Calculated properties

* monoclinic PdP2O7 (space group P21/c): DFT (r2SCAN) Pd 4d orbital occupancy per atom 7.8, band center ε_4d − E_VBM of occupied Pd states -3.75 eV, P 3p orbital occupancy per atom 1.1, band center ε_3p − E_VBM of occupied P states -5.67 eV, O 2p orbital occupancy per atom 4.9, band center ε_2p − E_VBM of occupied O states -3.36 eV
* orthorhombic FeGeF4 (space group Pmn21): r2SCAN+U first-neighbor distance r(Fe–F) 1.92 angstrom, first-neighbor distance r(Ge–F) 1.96 angstrom
* orthorhombic germanium triphosphide (GeP3) (space group Pmm2): DFT (r2SCAN) Fermi-level DOS projected onto Ge 4s orbitals (per eV per Ge atom) 0.11, Fermi-level DOS projected onto Ge 4p orbitals (per eV per Ge atom) 0.22, Fermi-level DOS projected onto P 3p orbitals (per eV per P atom) 0.22
* orthorhombic Y3RhPt2ZnSn2 (space group Amm2): DFT (r2SCAN) enthalpy of formation -1.05 eV/atom
* orthorhombic MgIrGe2 (space group Cmcm): DFT (r2SCAN) ħω_p (intraband, unscreened) 4.23 eV, lowest bare plasma energy over all polarisations 3.72 eV, energy of the lowest-lying plasmon 18.87 eV, solar-weighted absorptance of an optically thick sample 48 %, daylight transmittance of a 10 nm film 25 %, width of the photon-energy range with hyperbolic dispersion 0.00 eV
* cubic ordered W0.875Mo0.125 (space group Im-3m): DFT (r2SCAN) ħω_p (intraband, unscreened) 7.44 eV, energy of the lowest-lying plasmon 15.72 eV, solar-weighted absorptance of an optically thick sample 38 %, daylight transmittance of a 10 nm film 17 %, ⟨ε2^inter⟩ (800–2500 nm) 21
* orthorhombic Ca2Pd5Si3 (space group Ibam): DFT (r2SCAN) real part of the dielectric function at 633 nm -11, Im(ε) at 633 nm 12
* monoclinic Ba8Cr3N8 (space group C2/m): DFT (r2SCAN) total magnetic moment per atom 0.00 μ_B/atom